Computed values

Within AM05, BiSeY (1 0 0) in No. 129 (6.3 Å slab) (remark: doubtful) is found to have an average DOS within approximately ±0.2 eV of the Fermi level of 0.762 states/eV per atom. Within hybrid DFT (HSE06), Cs2H2Pd (0 0 1) in No. 58 (13.6 Å slab) is found to have an EA of 1.02 eV. An In substitutional on Zn in N2Sc3Zn in No. 194 (1 in every 8 substituted) was studied in MS-PBEl, where its average DOS within approximately ±0.4 eV of the Fermi level equals 0.437 states/eV per atom. Within optB88-vdW, a neutral Ga monovacancy (site 1 of 3) in Ga3In3N8Sc2 in No. 8 (32-site supercell) (remark: doubtful: the cell, or its vacuum, may be too small for this result) is found to have a net spin magnetic moment per cell of 1 Bohr magnetons and a largest on-site spin moment of 0.398 Bohr magnetons. Au6GeSr (11-20) in No. 166 (10.3 Å slab) was studied in DFT (r2SCAN), where its work function equals 4.70 eV. The (100) surface of SrLaGaO4 in I4mm (5.8 Å film) was studied in hybrid DFT (HSE06), where its mean nearest-neighbor separation equals 2.063 Å, its slab thickness between the outermost nuclei equals 4.160 Å and its shortest nearest-neighbor distance equals 1.888 Å. Ag4PdZn5 (1 0 1) in No. 123 (9.1 Å slab) was studied in HSE12s, where its work function equals 3.97 eV. Within hybrid DFT (HSE06), Cl6KLiMn (11-20) in No. 149 (12.5 Å slab) (remark: doubtful: the cell's symmetry or starting geometry may have kept it from a lower structure) is found to have an EA of 7.09 eV. Within hybrid DFT (HSE06), B3GaN3P (11-20) in No. 156 (7.2 Å slab) is found to have an EA of 3.46 eV. Ge11Hf20Mo in No. 38 was studied in DFT (r2SCAN), where its a-axis lattice constant equals 11.14 Å, its unit-cell edge length b equals 13.79 Å and its lattice parameter c equals 7.965 Å. Within SevenNet-0 (machine-learned potential), a F substitutional on O (next to 1 Rh) in Ba3CaO9Rh2 in No. 164 (1 in every 18 substituted) is found to have an energy of substitution of -2.42 eV. Within sX-LDA, the (11-20) surface of LiCaGaF6 in P312 (10.2 Å film) is found to have an EA of 3.11 eV.